bare TiN(100) versus amorphous SiO2 with 4.1 OH per nm², initial uptake of tricarbonyl(trimethylenemethane)ruthenium after the inhibitor N,N-dimethylaniline (100 Pa; a layer with a one-molecule gap in each cell wherever it stays), precursor at 10 Pa by transition-state theory on r2SCAN+rVV10 (no better than guessing on published processes) (remark: this method missed its lab check on sticking probabilities; first steps on ideal surfaces, not a film's selectivity; one patch of a glass that a learned potential made; the limits are for a further step that takes 1 s or no time; the reference surface relaxed to a lower form; the slab has a lower form; this approach missed its lab check on selectivity) → lower bound on log₁₀(r_TiN(100)/r_SiO2) at 250 °C 3.7, lower bound on log₁₀(r_TiN(100)/r_SiO2) at 350 °C -2.2, upper bound on log10(r_TiN(100)/r_SiO2) at 250 °C 8.7, upper bound on log10(r_TiN(100)/r_SiO2) at 350 °C 9.4